Calculated properties

| compound | space group | system | functional | remark | result |
|---|---|---|---|---|---|
| amorphous SiO2 with 4.1 OH per nm² | - | HfCl4 adsorbed on a full inhibitor layer of trimethoxy(phenyl)silane (bound by SiPh(OMe)3 + H* → SiC8H11O2* + CH4O; 2.1 per nm²), less one molecule per cell,, 1.45 nm² cell | transition-state theory on optB88-vdW//r2SCAN+rVV10 | not checked against measurements; one patch of a glass that a learned potential made; the reference layer relaxed to a lower form; the slab has a lower form; with estimated vibrations | Arrhenius activation energy of molecular desorption (250 °C) 1.45 eV; log10 of the rate constant of molecular desorption in s⁻¹ (150 °C) 0.3; log10 of the rate constant of molecular desorption in s⁻¹ (250 °C) 3.6; log10 of the rate constant of molecular desorption in s⁻¹ (350 °C) 5.8 |
| wurtzite-type AlN with boron substituted on 8.33% of the cation sites | - | (0001) epitaxial film, -3% biaxial strain, alloy modeled by one Al₄₄B₄N₄₈ SQS | r2SCAN+rVV10 | not checked against measurements | longitudinal sound speed along c at open circuit 11.77 km/s |
| wurtzite Ga0.75Sc0.25N with Al on 16.7% of the cation sites | - | stress-free, one quasi-random Ga28Sc12Al8N48 cell, uniform polarization reversal through the layered hexagonal structure | DFT-PBEsol | the same calculation in r2SCAN+rVV10 missed its lab check; real films switch at far lower fields | intrinsic coercive field from the path's steepest slope (forward) 22.2 MV/cm; intrinsic coercive field from the path's steepest slope (backward) 22.1 MV/cm |
| clean Si(001)-(2×1) surface | - | reaction SiHCl(g) → SiHCl* (addition to dangling bonds; the Si atom bridges the two sites) at neighbouring atoms of two dimers in one row (bare Si and bare Si), slab model with a 2.36 nm² lateral cell | r2SCAN+rVV10 | a state with two lone dangling bonds may have a lower, spin-polarized form | zero-point correction to the reaction energy (from the separated reactants to the product) 0.11 eV |
| wurtzite GaN | P63mc | interstitial Al, charge +3 | DFT-r2SCAN | - | on-site force constant of Al (softest direction) 13.3 eV/Å²; on-site force constant of Al (intermediate direction) 21.8 eV/Å²; on-site force constant of Al (stiffest direction) 21.8 eV/Å² |
| CHNH₂* dissociation to CHNH* + H* at the (0001) surface of ruthenium | - | - | harmonic transition-state theory on r2SCAN+rVV10//rev-vdW-DF2 | the same calculation in rev-vdW-DF2 missed its lab check on barriers | log10 of the forward rate constant in s⁻¹ (200 °C) 3.9; log10 of the forward rate constant in s⁻¹ (300 °C) 5.6; log10 of the forward rate constant in s⁻¹ (400 °C) 6.8; log10 of the backward rate constant in s⁻¹ (300 °C, per site at unit coverages) -0.5 |
| Ge | - | vacancy-selenium pair (V_Ge–Se_Ge), at the lowest point of the migration energy curve | DFT-PBEsol | the same calculation in r2SCAN missed its lab check | lowest principal value of the elastic dipole (positive if it expands the crystal) (charge -2, Fermi level at the valence band top) -7.5 eV; middle principal value of the elastic dipole (positive if it expands the crystal) (charge -2, Fermi level at the valence band top) -7.5 eV; highest principal value of the elastic dipole (positive if it expands the crystal) (charge -2, Fermi level at the valence band top) -4.2 eV |
| N-doped amorphous In-Zn-O (one N_O, In:Zn = 2:1) | - | at an O site with original In–O bond lengths of 2.05, 2.11 and 2.13 Å | DFT-HSE06 | a learned potential made the glass; not checked against measurements, and a related check on crystals missed; a single hole may be bound too weakly; one site in one model | transition level below conduction band (+1/0) 0.65 eV; transition level below conduction band (0/-1) 0.34 eV; transition level above valence band (+1/0) 1.32 eV; transition level above valence band (0/-1) 1.64 eV |
| 1,2,4-triazole adsorbed on Co(0001), with a full layer of H in fcc hollows | - | 1.19 intact molecules per nm² | vdW-DF2 | not checked against measurements | adsorption energy (negative if bound) -0.35 eV |
| isolated neutral Fe–Ir atom pair | - | zero of energy at infinitely separated atoms, lowest electronic state obtained | scalar-relativistic ωB97M-V | not checked against measurements; lacks spin-orbit coupling, which matters here | interaction energy (1.6 Å apart) 4.897 eV; interaction energy (1.8 Å apart) 0.205 eV; interaction energy (2 Å apart) -1.570 eV |
| nitrided SiO₂ film on the Si(110) substrate | - | Si atom (bonded to 4 O at 1.59 to 1.62 Å; 6.0 Å into the amorphous SiO2 from the interface) in a stack | HSE06 ΔSCF | atoms' shifts narrowly missed their lab check; one small model of the interface; the frozen core made Si's shifts 12% too large in test molecules; includes this model's interface dipole | core-level Si 2p binding-energy shift (relative to the mean line inside the Si) 3.83 eV |
| alpha-Ga2O3 | R-3c | Si on Ga's site, charge +1, no free-carrier scattering, 1e20 defects/cm³, averaged over directions | r2SCAN + T-matrix and Boltzmann transport | this method missed its lab check on dopants that give free carriers | lattice thermal conductivity at 300 K (with only the defect's mass change) 16.0 W/(m K) |
| Ta_Hf in the TaC(001)/m-HfO₂(001)/TaC(001) stack | - | 3.3 Å from the electrode's outer plane at interface 1, in the monoclinic HfO2, at a site bonded to 1 C + 5 O, 7.5×10¹³ per cm² | DFT-PBEsol | one site in one model; the defect moves or rebonds away from this site; includes another atom's leaving its site | number of Bader electrons that the electrode gains from the defect 0.70; Bader charge of the Ta atom 2.50 e |
| gas-phase reaction NHI2 → NI2 + H | - | - | r2SCAN-D4//PBE0-D3(BJ) | not checked against measurements | bond dissociation enthalpy at 298 K 329.6 kJ/mol |
| RhSi | No. 198 | substrate-free layer, 0.54 nm thick, parallel to the (111) plane, asymmetric slab of 8 atomic layers, Rh-terminated top surface cut 0.81 Å above the next Si layer, T = 300 K, transport along [10-1], projected onto atomic spheres | DFT-r2SCAN | - | share of the ballistic conductance (layer 7 from the top, Rh) 32.7 %; share of the ballistic conductance (layer 8 from the top, Si) 2.7 % |
| gas-phase dissociative ionization e⁻ + AlF3(NCMe) → AlF2(NCMe) + F⁺ + 2 e⁻ | - | NCMe: acetonitrile | B2GP-PLYP-D3(BJ)//ωB97X-D3(BJ) | not checked against measurements | thermochemical threshold energy at 0 K 24.50 eV |
| amorphous SiCN:H with a hydrogen content of 21 at.% (simulation cell Si₄₆N₃₂C₂₆H₂₈) | - | reaction Si-H + H2O → Si-OH + H2 of one molecule with one Si-H bond, one representative bond, length 1.46 Å, reacting Si center with 1 H and 3 N neighbors, departing H with 1 Si | rev-vdW-DF2 on r2SCAN+rVV10 geometries | barely checked against measurements; the glass is a bond-switching model; this glass's gap and easiest reactions may be those of defects; probably about 0.2 eV too low, to judge by coupled cluster on molecules | transition-state energy (relative to the free gas and the empty glass) 1.71 eV |
| InAs | F-43m | cleavage on the (110) plane, cut between atomic planes 2.16 Å apart, with In and As outermost on both sides | HSE06 on r2SCAN geometries | not checked against measurements | relaxed work of separation (both faces together, in the 1×1 cell) 1.069 J/m² |
| amorphous In-Ga-Zn-O (In:Ga:Zn = 5:1:3) | - | O atom (bonded to 3 In and 1 Zn; 2.84 Å from the defect) at an O vacancy holding two H (charge 0; as two H on metals; the missing O was bonded to 2 In and 1 Zn; nearest metals In at 2.1 Å, In at 2.1 Å, Zn at 2.2 Å, In at 3.2 Å and Zn at 3.2 Å) | DFT-r2SCAN | not checked against measurements; a learned potential made the glass; with the core hole its sign may differ | initial-state O 1s binding-energy shift (relative to its element's mean in the defect-free film) -0.13 eV; initial-state O 1s binding-energy shift (relative to the same atom without the defect) -0.11 eV |
| W₄₅N₃₀O₂₅ in the amorphous state | - | melted and then quenched | DFT-PBEsol | not fully relaxed; a learned potential made the glass | shortest distance from O to the nearest O 2.34 Å; shortest distance from O to the nearest N 2.30 Å; shortest distance from O to the nearest W 1.73 Å; shortest distance from N to the nearest N 2.39 Å; shortest distance from N to the nearest W 1.79 Å; shortest distance from W to the nearest W 2.50 Å |
| low-density amorphous InGaZnO₄ (5.53 g/cm³) | - | In atom (neighbours O at 2.03, 2.14, 2.14 and 2.27 Å; H at 1.87 Å; nearest metal Zn at 3.19 Å; 1.87 Å from the defect) at an O vacancy holding one H (charge 0; as H on metal; the missing O was bonded to 2 In and 1 Zn; nearest metals Zn at 1.9 Å, In at 2.2 Å, In at 2.2 Å, In at 3.2 Å and Zn at 3.2 Å) | LAK on r2SCAN geometries | a learned potential made the glass; it may ionize in a larger cell; this form is never the stable one in HSE06 | net s spin on the atom (in its PAW sphere) 0.005 electrons; net p spin on the atom (in its PAW sphere) 0.010 electrons; net d spin on the atom (in its PAW sphere) 0.001 electrons |
| SiHCH₂CHCH₂(ads) on NiSi₂(111) with Si termination | - | - | r2SCAN+rVV10//rev-vdW-DF2 | the same calculation in rev-vdW-DF2 missed its lab check | formation energy (against CH4(g), SiH4(g) and H2(g)) 1.85 eV |
| the gas-phase reaction Si(NMe2)4 + H2S → Si(NMe2)3(SH) + HNMe2 | - | - | PBE0-D3(BJ) | not checked against measurements | reaction enthalpy at 298 K -3.0 kJ/mol; reaction entropy at 298 K and 1 bar 41 J/(mol K) |
| MgO | - | palladium at the magnesium position (Pd_Mg) | DFT-HSE06 | - | distance from the Pd atom to its nearest neighbour, O (charge +2) 2.01 Å; displacement of the Pd atom from the lattice site (charge +2) 0.00 Å; distance from the Pd atom to its nearest neighbour, O (charge +1) 2.05 Å; displacement of the Pd atom from the lattice site (charge +1) 0.00 Å; distance from the Pd atom to its nearest neighbour, O (charge 0) 2.19 Å; displacement of the Pd atom from the lattice site (charge 0) 0.00 Å |
| ligand redistribution WOCl₄(g) + SiH(CH₃)₃(g) → WH(O)Cl₃(g) + SiCl(CH₃)₃(g) | - | - | ωB97M-V//ωB97X-D3(BJ) | - | Eckart tunneling factor at the highest transition state (100 °C) 1; Eckart tunneling factor at the highest transition state (200 °C) 1; Eckart tunneling factor at the highest transition state (300 °C) 1; Eckart tunneling factor at the highest transition state (400 °C) 1 |
| amorphous In-Ga-Zn oxide (In:Ga:Zn = 5:1:6) | - | O atom (bonded to 2 In and 2 Zn; 3.21 Å from the defect) at an O vacancy holding one H (charge +1; as H on metal; the missing O was bonded to 2 In and 2 Zn; nearest metals Zn at 2.0 Å, In at 2.3 Å, Zn at 2.4 Å, In at 2.5 Å and Zn at 2.9 Å) | DFT-r2SCAN | not checked against measurements; a learned potential made the glass; without the cell's charged background, about 0.2 eV higher per unit of positive charge; with the core hole its sign may differ | initial-state O 1s binding-energy shift (relative to its element's mean in the defect-free film) -0.13 eV; initial-state O 1s binding-energy shift (relative to the same atom without the defect) 0.12 eV |
| beta-N₄Si₃ | - | interstitial carbon (Cᵢ), spin magnetic moments of 1 and 0 μB in charge states +3 and +2, respectively, metastable in charge state +2 | DFT-r2SCAN | such energies were too low in their lab check | vertical emission energy if radiative (electron capture at charge +3) 3.40 eV; vertical photoionization energy (hole release from charge +3) 1.59 eV |
| HfZrO4 | Pc | C on O's site next to interstitial H, polar orthorhombic phase, Hf and Zr in alternate (001) planes, charge +1, at a 3-fold site of O, C1 symmetry, local vibrational mode: the 3rd highest of 4, a bend or wag of H across its bond to C | DFT-r2SCAN | the structure may be metastable in r2SCAN | isotope shift of the harmonic wavenumber (¹³C in place of ¹²C at the defect's C) -12.3 cm-1 |
| (0001)-oriented α-Al₂O₃ with a bare surface | - | band of the umbrella of CH3 bonded to N (2 modes per cell) at the reacting site after the step SiMe3(NMe2) → SiMe3* + NMe2*, computational cell 1.4 nm² in area | DFT-PBEsol | such values missed their lab check in r2SCAN+rVV10; the product may have lower forms | harmonic wavenumber (intensity-weighted mean) 1371 cm-1 |
| gas-phase ion-pair formation e⁻ + Te(NHMe)2 → Te(NHMe)⁻ + NHMe⁺ (rearranged) + e⁻ | - | - | r2SCAN-D4//ωB97X-D3(BJ) | not checked against measurements | thermochemical threshold energy at 0 K 6.50 eV |
| L12 GeNi₃ | No. 221 | - | RPBE + Boltzmann transport with electron-phonon scattering | the same calculation in r2SCAN missed its lab check | phonon-limited resistivity at 295 K 41.2 μΩ cm; electron mean free path at 295 K, as ρλ over the phonon-limited resistivity 7.14 nm |
| amorphous In-Ga-Zn-O (In:Ga:Zn = 3:1:2) | - | O atom (neighbours Ga at 1.87 Å (which has 3 O), In at 2.06 Å (5 O), In at 2.15 Å (6 O); 3.54 Å from the defect) at an O vacancy holding one H (charge -1; as H on metal; the missing O was bonded to 2 In, 1 Ga and 1 Zn; nearest metals Ga at 1.9 Å, Zn at 1.9 Å, In at 2.1 Å, In at 2.3 Å and In at 3.7 Å) | r2SCAN ΔSCF | not checked against measurements; a learned potential made the glass; metals trap two of the electrons, and in HSE06 such forms are almost never as stable as charge +1; without the cell's charged background, about 0.2 eV higher per unit of positive charge | core-level O 1s binding-energy shift (relative to its element's mean in the defect-free film) -0.16 eV |